DFT results

formula & theory & remark & result \\
\hline
ring scission on Mo(321) (*cyclo[BBB] → *BBB) & rev-vdW-DF2 & - & B-B distance in the transition state (breaking bond) 2.11 Å; magnitude of the transition state's imaginary frequency (rigid slab) 186 cm-1; net Bader charge on the adsorbate in the transition state -1.51 e; zero-point correction to the forward barrier -0.04 eV \\
elementary step BBB* + * → B2* + B* on TaSi₂(101̄2) with Si termination & rev-vdW-DF2 & the saddle has no imaginary mode on a rigid slab & B-B distance in the transition state (breaking bond) 2.72 Å; net Bader charge on the adsorbate in the transition state -3.23 e; zero-point correction to the forward barrier -0.01 eV \\
BBB* → B2* + B* on Ru/Si-terminated RuSi(110) with the CsCl structure & rev-vdW-DF2 & the saddle has no imaginary mode on a rigid slab; the surface itself rearranges & B-B distance in the transition state (breaking bond) 2.36 Å; net Bader charge on the adsorbate in the transition state -1.54 e; zero-point correction to the forward barrier -0.05 eV \\
BBB(a) → B2(a) + B(a) on the Si-terminated (112) face of the tetragonal polymorph of MoSi₂ & rev-vdW-DF2 & the saddle has no imaginary mode on a rigid slab; the surface itself rearranges; the barrier may be too low, as DFT didn't follow the whole path & B-B distance in the transition state (breaking bond) 2.92 Å; net Bader charge on the adsorbate in the transition state -3.17 e; zero-point correction to the forward barrier -0.01 eV \\